compound; symmetry; functional; result
Zn2SnSeS3; Cm; PET-OMat-S (machine-learned potential); "G_Hill 21.99 GPa; aggregate Young's modulus Y (VRH) 54.31 GPa; frequency of the highest optical mode at Γ in the computed cell 325.5 cm^-1; energy relative to the composition-weighted average of Zn2SnSe4 and Zn2SnS4 in their I-42m forms 2.789 meV atom⁻¹; Hill-averaged Poisson ratio 0.235; longitudinal sound velocity vl (polycrystalline) 3.904 km s⁻¹"
Ti4NiPd; Cmmm; PET-OMat-S (machine-learned potential); "G_Hill 51.58 GPa; aggregate Young's modulus Y (VRH) 137.4 GPa; Hill-averaged Poisson ratio 0.332; longitudinal sound velocity vl (polycrystalline) 5.665 km s⁻¹; vt (polycrystal) 2.840 km s⁻¹; θD^el 380.9 K"
Ga4PAs2Sb; P-4m2; GFN1-xTB (tight binding); "G_Hill 27.59 GPa; aggregate Young's modulus Y (VRH) 71.73 GPa; elastic modulus C11 100.0 GPa; elastic modulus C12 32.73 GPa; elastic modulus C13 46.08 GPa; elastic modulus C33 87.86 GPa"
Ac2NSeI; C2/m; PET-MAD-S 1.6 (machine-learned potential); "G_Hill 19.70 GPa; aggregate Young's modulus Y (VRH) 50.52 GPa; Hill-averaged Poisson ratio 0.282; longitudinal sound velocity vl (polycrystalline) 3.017 km s⁻¹; vt (polycrystal) 1.662 km s⁻¹; θD^el 174.8 K"
GaAl4P5; R3m; PET-OMAD-S+D3(BJ) (machine-learned potential); "G_Hill 43.11 GPa; aggregate Young's modulus Y (VRH) 111.0 GPa; elastic modulus C11 154.0 GPa; elastic modulus C12 58.47 GPa; elastic modulus C13 48.92 GPa; elastic modulus C33 162.8 GPa"
MgZn2Hg3Se4Te2; Cm; PBEsol; "G_Hill 17.03 GPa; aggregate Young's modulus Y (VRH) 45.87 GPa; frequency of the highest optical mode at Γ in the computed cell 267.7 cm^-1; energy relative to the composition-weighted average of MgZn5Se4Te2 and MgHg5Se4Te2 in their P31m forms 0.314 meV atom⁻¹; Hill-averaged Poisson ratio 0.347; longitudinal sound velocity vl (polycrystalline) 3.321 km s⁻¹"
Na2ZnSnSeS3; Cm; PBEsol; "G_Hill 7.24 GPa; aggregate Young's modulus Y (VRH) 20.35 GPa; frequency of the highest optical mode at Γ in the computed cell 329.7 cm^-1; energy relative to the composition-weighted average of Na2ZnSnS4 and Na2ZnSnSe4 in their I-42m forms 2.057 meV atom⁻¹; Hill-averaged Poisson ratio 0.405; longitudinal sound velocity vl (polycrystalline) 3.697 km s⁻¹"
BaNi2Si; R-3m; MACE-MPA-0 (machine-learned potential); "G_Hill 29.63 GPa; aggregate Young's modulus Y (VRH) 77.91 GPa; elastic modulus C11 154.5 GPa; elastic modulus C12 61.73 GPa; elastic modulus C13 23.70 GPa; elastic modulus C33 118.6 GPa"
Mo3W3Pt2; R32; PBEsol; "G_Hill 100.2 GPa; aggregate Young's modulus Y (VRH) 271.0 GPa; elastic modulus C11 432.1 GPa; elastic modulus C12 218.7 GPa; elastic modulus C13 264.3 GPa; elastic modulus C33 387.3 GPa"
SnSiSe3; R-3; MACE-MPA-0 (machine-learned potential); "G_Hill 16.49 GPa; aggregate Young's modulus Y (VRH) 44.72 GPa; elastic modulus C11 71.48 GPa; elastic modulus C12 42.48 GPa; elastic modulus C13 38.73 GPa; elastic modulus C33 84.03 GPa"
Zn5S4Te; P3m1; MACE-MPA-0 (machine-learned potential); "G_Hill 25.54 GPa; aggregate Young's modulus Y (VRH) 67.08 GPa; elastic modulus C11 94.17 GPa; elastic modulus C12 45.19 GPa; elastic modulus C13 35.60 GPa; elastic modulus C33 118.6 GPa"
HfNbN2; Pmm2; PET-MAD-S 1.6 (machine-learned potential); "G_Hill 195.3 GPa; aggregate Young's modulus Y (VRH) 469.6 GPa; Hill-averaged Poisson ratio 0.202; longitudinal sound velocity vl (polycrystalline) 6.904 km s⁻¹; vt (polycrystal) 4.219 km s⁻¹; θD^el 617.6 K"